Computed values

Crystal; Symmetry; System; Functional; E_surf [J m⁻²]
(11-22) As6Ca6Cu5Rh surface; P-62m, hexagonal; -; r2SCAN; 0.95
LiSn2Te3; Immm; (010) surface; r2SCAN+rVV10; 0.37